Calculated properties

Q: What does r2SCAN give for InZnScMg(110) surface (No. 216) (12.0 Å thick)?
A: The average nearest-neighbor distance is 2.912 Å, the distance between the top and bottom atomic planes of the slab is 10.36 Å and the minimum atomic pair distance r_min is 2.839 Å.

Task: estimate the r2SCAN result for the (010) surface of MgY3Ir2RhZn2 (Amm2) (12.3 Å film).
Answer: average nearest-neighbor distance 2.693 Å, distance between the top and bottom atomic planes of the slab 11.13 Å and minimum atomic pair distance r_min 2.544 Å

Q: What does HSE06 give for B5N4P(100) surface (No. 82) (12.1 Å thick)?
A: The average nearest-neighbor distance is 1.541 Å, the distance between the top and bottom atomic planes of the slab is 11.12 Å and the minimum atomic pair distance r_min is 1.318 Å.

Task: estimate the r2SCAN result for Sn2Ni(100) surface (No. 62) (10.1 Å thick).
Answer: average nearest-neighbor distance 2.556 Å, distance between the top and bottom atomic planes of the slab 8.890 Å and minimum atomic pair distance r_min 2.431 Å

Task: estimate the r2SCAN result for half-Heusler RuVSb(110) surface (10.6 Å thick).
Answer: average nearest-neighbor distance 2.474 Å, distance between the top and bottom atomic planes of the slab 9.030 Å and minimum atomic pair distance r_min 2.292 Å

Task: estimate the HSE06 result for Sn2CaS3(110) surface (No. 139) (8.6 Å thick).
Answer: average nearest-neighbor distance 2.788 Å, distance between the top and bottom atomic planes of the slab 5.607 Å and minimum atomic pair distance r_min 2.777 Å

Q: What does r2SCAN give for NiSeS(001) surface (No. 198) (8.5 Å thick)?
A: The average nearest-neighbor distance is 2.274 Å, the distance between the top and bottom atomic planes of the slab is 7.378 Å and the minimum atomic pair distance r_min is 2.260 Å.

Q: What does PBEsol give for NbFrF6(11-20) surface (No. 148) (12.2 Å thick)?
A: The average nearest-neighbor distance is 2.058 Å, the distance between the top and bottom atomic planes of the slab is 10.95 Å and the minimum atomic pair distance r_min is 1.890 Å.

Q: What does r2SCAN give for NiY2Ge(010) surface (No. 11) (8.2 Å thick)?
A: The average nearest-neighbor distance is 2.618 Å, the distance between the top and bottom atomic planes of the slab is 6.239 Å and the minimum atomic pair distance r_min is 2.485 Å.

Q: What does r2SCAN give for the (100) surface of Nb5In2 (C2/m) (9.9 Å film)?
A: The average nearest-neighbor distance is 2.795 Å, the distance between the top and bottom atomic planes of the slab is 8.611 Å and the minimum atomic pair distance r_min is 2.695 Å.

Q: What does PBEsol give for a film with its surfaces parallel to the (010) planes of Au5Sc (about 8 Å thick, with platinum in place of the outermost gold)?
A: The average nearest-neighbor distance is 2.723 Å, the thickness between the outermost atoms is 6.024 Å and the distance from a substituent to the closest unsubstituted atom of the slab is 2.656 Å.

Task: estimate the r2SCAN result for In2Pt(101) surface (No. 140) (8.5 Å thick).
Answer: average nearest-neighbor distance 2.742 Å, distance between the top and bottom atomic planes of the slab 7.230 Å and minimum atomic pair distance r_min 2.702 Å

Q: What does r2SCAN give for Ag(311) surface (4.9 Å thick)?
A: The average nearest-neighbor distance is 2.790 Å, the distance between the top and bottom atomic planes of the slab is 3.383 Å and the minimum atomic pair distance r_min is 2.790 Å.

Task: estimate the PBEsol result for a film with its surfaces parallel to the (110) planes of Ag7Pt3 (~9 Å thick ({111} of the parent cubic lattice), outermost Ag replaced by Cu).
Answer: average nearest-neighbor distance 2.547 Å, thickness between the outermost atoms 6.663 Å and distance from a substituent to the closest unsubstituted atom of the slab 2.509 Å

Q: What does HSE06 give for the (100) surface of MgZn2Te3 (I-4m2) (10.9 Å film)?
A: The average nearest-neighbor distance is 2.654 Å, the distance between the top and bottom atomic planes of the slab is 9.283 Å and the minimum atomic pair distance r_min is 2.598 Å.

Q: What does r2SCAN give for IrAsTe(100) surface (No. 31) (9.8 Å thick)?
A: The average nearest-neighbor distance is 2.461 Å, the distance between the top and bottom atomic planes of the slab is 8.314 Å and the minimum atomic pair distance r_min is 2.352 Å.

Q: What does HSE06 give for MnYCsBr6(11-20) surface (No. 149) (3.5 Å thick)?
A: The average nearest-neighbor distance is 2.673 Å, the distance between the top and bottom atomic planes of the slab is 3.648 Å and the minimum atomic pair distance r_min is 2.431 Å.

Q: What does HSE06 give for the (100) surface of Cd3Zn3S4Se2 (C2) (18.1 Å film)?
A: The average nearest-neighbor distance is 2.405 Å, the distance between the top and bottom atomic planes of the slab is 16.90 Å and the minimum atomic pair distance r_min is 2.272 Å.

Q: What does r2SCAN give for the (110) surface of NbPd3Zn2 (P4/mmm) (8.0 Å film)?
A: The average nearest-neighbor distance is 2.627 Å, the distance between the top and bottom atomic planes of the slab is 6.254 Å and the minimum atomic pair distance r_min is 2.586 Å.

Q: What does HSE06 give for TaZn2N3(100) surface (No. 36) (4.9 Å thick)?
A: The average nearest-neighbor distance is 1.917 Å, the distance between the top and bottom atomic planes of the slab is 3.093 Å and the minimum atomic pair distance r_min is 1.894 Å.

Q: What does r2SCAN give for the (100) surface of YSc4AlN6 (C2/m) (9.5 Å film)?
A: The average nearest-neighbor distance is 2.043 Å, the distance between the top and bottom atomic planes of the slab is 7.941 Å and the minimum atomic pair distance r_min is 1.883 Å.

Task: estimate the HSE06 result for Al3In2P3As2(010) surface (No. 8) (6.1 Å thick).
Answer: average nearest-neighbor distance 2.409 Å, distance between the top and bottom atomic planes of the slab 4.771 Å and minimum atomic pair distance r_min 2.319 Å

Q: What does PBEsol give for a film with its surfaces parallel to the (100) planes of Ga2HfY2 (thickness t ≈ 14 Å (ordered-cell indices), In substitution at the outermost Ga sites)?
A: The average nearest-neighbor distance is 2.815 Å, the thickness between the outermost atoms is 13.39 Å and the distance from a substituent to the closest unsubstituted atom of the slab is 2.843 Å.

Task: estimate the r2SCAN result for Zr8La(001) surface (No. 139) (9.0 Å thick).
Answer: average nearest-neighbor distance 3.049 Å, distance between the top and bottom atomic planes of the slab 7.734 Å and minimum atomic pair distance r_min 2.993 Å

Task: estimate the r²SCAN+D3(BJ) result for a sheet of Hf2PSe2 (R-3m) (3 layers).
Answer: average nearest-neighbor distance 2.630 Å, thickness between the outermost atoms 24.66 Å and average spacing between adjacent layers 9.234 Å

Task: estimate the r2SCAN result for Al2Zn3Cu4(10-10) surface (No. 164) (10.8 Å thick).
Answer: average nearest-neighbor distance 2.481 Å, distance between the top and bottom atomic planes of the slab 9.290 Å and minimum atomic pair distance r_min 2.396 Å

Q: What does r2SCAN give for AgCoLa2(010) surface (No. 11) (4.5 Å thick)?
A: The average nearest-neighbor distance is 2.504 Å, the distance between the top and bottom atomic planes of the slab is 2.615 Å and the minimum atomic pair distance r_min is 2.251 Å.

Task: estimate the r2SCAN result for PtBa2As2(010) surface (No. 12) (6.4 Å thick).
Answer: average nearest-neighbor distance 2.754 Å, distance between the top and bottom atomic planes of the slab 5.187 Å and minimum atomic pair distance r_min 2.436 Å

Q: What does PBEsol give for Bi2In3Sr2(110) surface (No. 12) (9.5 Å thick)?
A: The average nearest-neighbor distance is 3.095 Å, the distance between the top and bottom atomic planes of the slab is 7.689 Å and the minimum atomic pair distance r_min is 2.933 Å.

Task: estimate the r2SCAN result for MoZrN2(10-10) surface (No. 157) (6.0 Å thick).
Answer: average nearest-neighbor distance 1.981 Å, distance between the top and bottom atomic planes of the slab 4.768 Å and minimum atomic pair distance r_min 1.813 Å

Task: estimate the r2SCAN result for Y8Ca(110) surface (No. 139) (7.5 Å thick).
Answer: average nearest-neighbor distance 3.451 Å, distance between the top and bottom atomic planes of the slab 4.895 Å and minimum atomic pair distance r_min 3.404 Å

Task: estimate the r2SCAN result for the (010) surface of RbAuSeS2 (C2/c) (12.4 Å film).
Answer: average nearest-neighbor distance 2.467 Å, distance between the top and bottom atomic planes of the slab 11.42 Å and minimum atomic pair distance r_min 2.244 Å